Task: estimate the rVV10 result for monoclinic IBr [No. 14] (under an applied pressure of 4 GPa) (remark: without LO-TO splitting).
Answer: ω_max(Γ) 205 cm-1

Task: estimate the r2SCAN result for rhombohedral Pb2Sn2S3Se [No. 166] (remark: without LO-TO splitting).
Answer: ω_max(Γ) 232 cm-1

Q: What does LDA give for rhombohedral IrPt [No. 166]?
A: The near-Fermi-level density of states (DOS, window half-width ≈ 0.2 eV) is 1.263 states/eV per atom and the mean Fermi speed is 4.576 10⁵ m/s.

Q: What does PBEsol give for rhombohedral RbIrSe2 [No. 160] (remark: doubtful)?
A: The total (electronic + ionic) dielectric constant is 12.2.

Task: estimate the r2SCAN result for tetragonal BaCaMg [No. 107] ((110) in-plane biaxial strain of +2%, no out-of-plane cell relaxation).
Answer: softest optical mode frequency at q = 0 (negative if unstable) 81.36 cm-1

Q: What does r2SCAN+D3(BJ)-ATM give for trigonal Ge3Ga3Sb3SeS2 [No. 157]?
A: The formation energy per atom is -0.29 eV per atom.

Q: What does optB86b-vdW give for trigonal Sn2SiGe3 [No. 156]?
A: The near-Fermi-level density of states (DOS, window half-width ≈ 0.2 eV) is 0.071 states/eV per atom.

Task: estimate the r2SCAN result for monoclinic Ba5S4Se [No. 12].
Answer: V/N 33.8 Å³/atom

Q: What does MACE-MPA-0 (machine-learned potential) give for La2Mn2O3Te2 [I4/mmm] (-2.4% biaxial strain in the (100) plane)?
A: The softest optical mode frequency at q = 0 (negative if unstable) is 75.13 cm-1.

Q: What does PBEsol give for rhombohedral Ti2Ge5C7 [No. 160] ((0001) plane strained biaxially by +2.4%)?
A: The V/N is 12.7 Å³/atom.

Q: What does MACE-MPA-0 (machine-learned potential) give for tetragonal TiTaWRu [No. 99] (remark: without LO-TO splitting)?
A: The ω_max(Γ) is 275 cm-1.

Task: estimate the DSH result for SrCdBiF [P4/nmm] (+2% uniaxial strain along [110]).
Answer: calculated lowest direct bandgap 1.051 eV

Measurements on unstrained ZnSnO3 (R3c) find a band gap of 3.4 eV.
Task: estimate the EV93 result for LiNbO3-type ZnSnO3 [R3c] (+3% biaxial strain in the (11-20) plane).
Answer: calculated lowest direct bandgap 1.375 eV

Task: estimate the PBEsol result for orthorhombic Ta2SiC [No. 71].
Answer: V/N 14.3 Å³/atom

Q: What does r2SCAN give for orthorhombic InAlB2P4 [No. 25]?
A: The V/N is 16.8 Å³/atom.

Task: estimate the r2SCAN result for rhombohedral Rb2AuCl [No. 166].
Answer: softest optical mode frequency at q = 0 (negative if unstable) 54.25 cm-1